interstitial hydrogen in amorphous indium gallium oxide (In:Ga = 1:2), independent structural model 6 with 180 atoms / r2SCAN + transition-state theory (remark: a learned potential made the glass; the activation energy is too high, to judge by measurements) / log10 D$_{eff}$ [cm²/s] (T = 100 °C, E$_F$ = CBM, trapping at q = -1) -17.1 / log10 D$_{eff}$ [cm²/s] (T = 200 °C, E$_F$ = CBM, trapping at q = -1) -13.9 / log10 D$_{eff}$ [cm²/s] (T = 300 °C, E$_F$ = CBM, trapping at q = -1) -11.9 / log10 D$_{eff}$ [cm²/s] (T = 400 °C, E$_F$ = CBM, trapping at q = -1) -10.4
vacancy-compensated antipolar Pbca-HfO$_2$ (6.25 cation% La, 6.25 cation% Gd, 3.12% of O sites vacant), zero external stress, random alloy modelled by one Hf$_{28}$La$_2$Gd$_2$O$_{62}$ SQS / DFT (r2SCAN) (remark: not checked against measurements) / smallest of the three pseudocubic lattice parameters 5.120 Å / middle pseudocubic lattice parameter 5.134 Å / longest edge of the pseudocubic cell 5.248 Å
interstitial Sn impurity in hydrogenated silicon carbonitride dielectric (amorphous SiCN:H, [H] = 39 at.%), q = +1 e, Fermi level in mid-gap, arithmetic mean over the global-minimum sites of the cells / DFT (r2SCAN) (remark: not checked against measurements; the glass is a bond-switching model) / dissolution energy relative to bulk Sn 2.58 eV / solution energy relative to an isolated Sn atom -0.54 eV
gas-phase dissociative ionization e⁻ + Rh(MeCp)(C2H4) → Rh(C2H4) + MeCp⁺ + 2 e⁻ / ωB97M-V//ωB97X-D3(BJ) (remark: not checked against measurements; a ground state's spin is unsure) / thermochemical threshold at 0 K 11.14 eV
NH$_3$/Si(111):CH$_3$, with each top-layer Si bonded to a single CH$_3$, adsorbed as the whole molecule, 0.87 per square nanometre / r2SCAN+rVV10 (remark: not checked against measurements) / adsorption energy E$_{ads}$ (negative = exothermic) -0.13 eV
bcc Mo, r2SCAN lattice parameters and atomic positions / r2SCAN+SOC / average Fermi velocity 9.48 ×10⁵ m/s
amorphous indium gallium oxide with an atomic In:Ga ratio of 1:1, Ga atom (bonded to 4 O; 4.00 Å from the defect) at an O vacancy holding one H (charge -1; as H on metal; the missing O was bonded to 1 In and 2 Ga; nearest metals Ga at 1.9 Å, Ga at 2.0 Å, In at 2.2 Å, In at 3.1 Å and Ga at 3.2 Å) / DFT (r2SCAN) (remark: not checked against measurements; a learned potential made the glass; it may ionize in a larger cell; metals trap two of the electrons, and in HSE06 such forms are almost never as stable as charge +1; without the cell's charged background, about 0.2 eV higher per unit of positive charge; with the core hole its sign may differ) / initial-state Ga 1s binding energy relative to the average for gallium in the defect-free film -0.04 eV / initial-state Ga 1s core-level shift (CLS) from the same atom's binding energy in the pristine structure 0.02 eV
amorphous In-Ga-Zn oxide (In:Ga:Zn = 2:1:2), Ga atom (neighbours O at 1.84, 1.85, 1.88 and 1.90 Å; nearest metal Zn at 2.89 Å; 3.3 Å from the defect) at an O vacancy (charge +2; the missing O was bonded to 2 In, 1 Ga and 1 Zn; nearest metals Zn at 1.9 Å, Ga at 2.0 Å, In at 2.4 Å, In at 2.6 Å and Ga at 3.3 Å) / DFT (r2SCAN) (remark: not checked against measurements; a learned potential made the glass; without the cell's charged background, about 0.2 eV higher per unit of positive charge; with the core hole its sign may differ) / initial-state Ga 1s binding energy relative to the average for gallium in the defect-free film 0.39 eV / initial-state Ga 1s core-level shift (CLS) from the same atom's binding energy in the pristine structure 0.65 eV
bare W(110), reaction [O]* + Mo(CO)6 → [O]Mo(CO)5* + CO at a full inhibitor layer of CF3COOH (bound by CF3COOH → C2OF3* + O* + ½ H2; 3.4 per nm²), 1.48 nm² cell / optB88-vdW//r2SCAN+rVV10 (remark: not checked against measurements) / final-state energy with products adsorbed, relative to reactants at infinite separation 0.36 eV / ΔE, separated reactants → separated products 0.95 eV
a free-standing (001) film of 4 cation layers cut from polar orthorhombic (Pca21) Hf0.5Zr0.5O2, polar axis c, Hf and Zr in alternate planes, with 2 H2O taken up on each face per 26 Å² cell, faces named by its polarization as cut / r2SCAN+rVV10 (remark: not checked against measurements; the film left that phase as it relaxed, and what it became depends on the search; sensitive to the arrangement of H) / vacuum-level shift on going from the negatively to the positively polarised face 0.01 eV
the gas-phase dissociative ionization e⁻ + RuCpH(CO) → RuCp(CO)⁺ + H + 2 e⁻ / PBE0-D3(BJ)//ωB97X-D3(BJ) (remark: not checked against measurements) / thermochemical threshold at 0 K 9.39 eV
tetragonal PbTiO$_3$(001) thin film (space group P4mm) with platinum (001) top and bottom electrodes shorted together, 16 cation planes thick, ending in TiO2 below and PbO above, fcc Pt strained to fit the film, abrupt single-domain model, at the bottom electrode / r2SCAN+rVV10 (remark: this method missed its lab check; a band edge is near the Fermi level in r2SCAN+rVV10, so carriers may spill into the film; includes any change in the interface's bonding) / ΔΦ$_B$ for electrons (P away from electrode − P toward electrode) 0.91 eV / ferroelectric modulation of the electron barrier height after scaling to a thick film (polarisation away from minus towards the electrode) 1.02 eV / effective screening length λ$_{eff}$ 0.049 Å
CH$_4$ on the Si-terminated IrSi(011) surface (axes b < a < c) / rev-vdW-DF2 / r(C–H) within the adsorbate 1.10 Å
aqueous conversion of [Cu(H2PO2)(H2O)5]⁺ (octahedral, doublet, ligand bound by 1 O) to [Cu(H2PO2)(H2O)3]⁺ (square planar, doublet, ligand bound by 1 O), balanced by liquid water; ligand, in any protonation state: hypophosphite / LC-ωPBE-D3(BJ)/SMD//B3LYP-D4 with no outer waters (remark: not checked against measurements) / Gibbs energy change under standard-state conditions at 25 °C 6.0 kJ mol⁻¹
amorphous In-Zn oxide (In:Zn = 1:1), O atom (bonded to 3 In and 1 Zn; 3.40 Å from the defect) at an O vacancy holding two H (charge +2; as one H on metal and a hydroxyl; the missing O was bonded to 4 In; nearest metals In at 1.9 Å, In at 2.2 Å, In at 2.3 Å, In at 2.3 Å and Zn at 3.5 Å) / LAK on r2SCAN geometries (remark: such values missed their lab check; a learned potential made the glass) / C_Q (e²qQ/h) of ¹⁷O -3.26 MHz
Al2Lu in Fd-3m, Al on Lu's site / PBEsol + defect scattering theory (remark: not checked against measurements) / dρ_0/dc (c → 0) 21.7 μΩ cm per at.%
m-HfO$_2$, As substituting for Hf (As$_{Hf}$), defect charge -1, conc. 1E20 cm-3, w/o free-carrier scattering, directional avg. / HSE06 (partly with r2SCAN force constants) + T-matrix and Boltzmann transport (remark: the same calculation in r2SCAN missed its lab check on dopants that give free carriers; the defect's scattering is probably a little low; the host's anharmonic force constants fit less well than usual) / lattice thermal conductivity κ$_L$ at 300 K including only the force-constant perturbation of the defect 11.4 W/mK
the reaction NH3* + O* → NH2* + OH* on Al-terminated RuAl(100) / rev-vdW-DF2 / d$_{TS}$(N-H), breaking bond 1.35 Å / length of the forming H-O bond in the transition state 1.21 Å / abs(ν$_{imag}$) at the TS, rigid slab 969 1/cm / q$_{Bader}$(ads) at the TS -1.73 e
amorphous Al$_2$O$_3$ surface with an OH density of 7.2 nm⁻², reaction O-H* + Mo(PhEt)2 → O-Mo(PhEt)(PhEt·H)* (Mo(PhEt)2 = bis(ethylbenzene)molybdenum), 2.22 nm² supercell, gas pressure 10 Pa / transition-state theory on HSE06-D3(BJ)//r2SCAN+rVV10 (remark: r2SCAN+rVV10 missed its lab check on sticking probabilities; a lower path may exist; one patch of a glass that a learned potential made; other bonds change too; the slab has a lower form) / activation energy for reaction out of the adsorbed state from the Arrhenius equation at 250 °C 1.52 eV / log10(k/s⁻¹) from the adsorbed state at 250 °C -2.7 / decadic logarithm of the reverse reaction rate constant, k in s⁻¹, at 250 °C 2.3 / lg(r$_f$ / s⁻¹) per site, reverse reaction excluded, T = 250 °C -5.6
SiCl$_4$ adsorbed on monolayer WS$_2$ (freestanding), adsorbed as the whole molecule, 0.72 per square nanometre / HSE06-D3//r2SCAN+rVV10 (remark: not checked against measurements) / adsorption energy E$_{ads}$ (negative = exothermic) -0.65 eV
the gas-phase reaction PH2(tBu) + HF → PH2F + isobutane / r2SCAN-D4//PBE0-D3(BJ) (remark: not checked against measurements; the barrier from the reactants' complex may be much higher) / single-step enthalpy barrier at 298 K from separated reactants 234.8 kJ mol⁻¹
reaction Al(Me-amd)I* → AlI* + Me-amd* on Al-terminated θ-CuAl2(001), Me-amd: N,N'-dimethylacetamidinate / r2SCAN+rVV10//rev-vdW-DF2 (remark: this method puts whole depositions too far uphill) / ΔE of reaction with adsorbates at infinite separation 0.34 eV
Rh(CH$_2$CHCH$_2$)$_3$(ads) on Rh(211) / detailed balance with unit sticking on r2SCAN+rVV10//rev-vdW-DF2 (remark: the same calculation in rev-vdW-DF2 missed its lab check on binding energies; some starts fell apart, so it may be short-lived; the slab's lower magnetic state isn't used) / log10 of the desorption rate constant in s⁻¹ at 200 °C -35.8 / log10 of the desorption rate constant in s⁻¹ at 300 °C -26.4 / log10 of the desorption rate constant in s⁻¹ at 400 °C -19.9
HfCl$_2$_ad + H_ad → HfCl_ad + HCl_ad on HfSi(210) (Si-terminated, b < c < a) / rev-vdW-DF2 (remark: freeing the products takes more than this barrier; the saddle is mainly another motion than the bond's breaking; a reactant or product has no intact minimum) / d$_{TS}$(Hf-Cl), breaking bond 3.99 Å / length of the forming Cl-H bond in the transition state 1.32 Å / abs(ν$_{imag}$) at the TS, rigid slab 153 1/cm / q$_{Bader}$(ads) at the TS 0.16 e / E$_{ZPE}$(TS) − E$_{ZPE}$(IS) -0.03 eV